Computed values

compound; system; functional; remark; shortest edge of the pseudocubic cell [Å]; middle edge of the pseudocubic cell [Å]; longest edge of the pseudocubic cell [Å]
tetragonal P42/nmc HfO2 with Gd and Ta substituting 3.12% and 3.12% of the cations, respectively; stress-free, Hf30GdTaO64 SQS supercell, one configuration; DFT-PBEsol; not checked against measurements; 5.064; 5.065; 5.178
tetragonal (P42/nmc) HfO2 with Al on 6.25% of the cation sites and compensating vacancies on 1.56% of the O sites; clamped to the polar phase's (001) plane at -1% biaxial strain, in its own lowest orientation, one quasi-random Hf30Al2O63 cell; r2SCAN+rVV10; "not checked against measurements; the tetragonal cell is distorted, and is tetragonal only on average"; 4.948; 5.082; 5.171
tetragonal Hf0.5Zr0.5O2 (P42/nmc) with cation sites 6.25% occupied by Al and O sites 1.56% vacant for compensation and 3.12% vacant uncompensated; stress-free, Hf15Zr15Al2O61 SQS supercell, one configuration; DFT-r2SCAN; not checked against measurements; 5.049; 5.054; 5.192
P42/nmc tetragonal modification of HfO2; εxx = εyy = -1% referred to the polar phase's (001) plane, this phase's own lowest-energy orientation; DFT (LDA); not checked against measurements; 4.928; 5.021; 5.131
ZrO2 in the tetragonal P42/nmc phase with 6.25% germanium substitution on the cation sublattice; epitaxially strained to the (001) plane of the polar phase at +2% biaxial strain, in its own lowest-energy orientation, single Zr30Ge2O64 SQS; DFT (LDA); "not checked against measurements; the tetragonal cell is distorted, and is tetragonal only on average"; 4.992; 5.098; 5.333
P21/c Hf0.5Zr0.5O2; epitaxially strained to the (111) plane of the polar phase at +1% biaxial strain, in its own lowest-energy orientation, single Hf16Zr16O64 SQS; DFT-PBEsol; not checked against measurements; 4.921; 5.076; 5.296
ZrO2 + 3.12 at.% Ca (cation basis), orthorhombic Pbca, antipolar, with 1.56% of O sites empty to balance the dopant charge; epitaxially strained to the (001) plane of the polar phase at -2% biaxial strain, in its own lowest-energy orientation, single Zr31CaO63 SQS; DFT-PBEsol; not checked against measurements; 4.953; 5.154; 5.263
polar Pca2₁ phase of Hf0.5Zr0.5O2 with 6.25 cat.% Sc and compensating vacancies on 1.56% of O sites; epitaxially strained to the (001) plane of the polar phase at -3% biaxial strain, in its own lowest-energy orientation, single Hf15Zr15Sc2O63 SQS; r2SCAN+rVV10; not checked against measurements; 4.889; 5.084; 5.303
Hf0.5Zr0.5O2 + 6.25 at.% La (cation basis), orthorhombic Pbca, antipolar, with 1.56% of O sites empty to balance the dopant charge; epitaxially strained to the (001) plane of the polar phase at +3% biaxial strain, in its own lowest-energy orientation, single Hf15Zr15La2O63 SQS; r2SCAN+rVV10; not checked against measurements; 4.923; 5.218; 5.440
monoclinic (P21/c) HfO2 with Al on 12.5% of the cation sites and compensating vacancies on 3.12% of the O sites; stress-free, one quasi-random Hf28Al4O62 cell; DFT (LDA); not checked against measurements; 4.981; 5.103; 5.159
monoclinic (P21/c) Hf0.5Zr0.5O2 with Al on 12.5% of the cation sites and Ta on 12.5% of the cation sites; stress-free, one quasi-random Hf12Zr12Al4Ta4O64 cell; DFT (LDA); not checked against measurements; 5.007; 5.055; 5.219
ZrO2 in the tetragonal P42/nmc phase with 6.25% titanium substitution on the cation sublattice; epitaxially strained to the (001) plane of the polar phase at 0% biaxial strain, in its own lowest-energy orientation, single Zr30Ti2O64 SQS; DFT-PBEsol; not checked against measurements; 5.030; 5.063; 5.249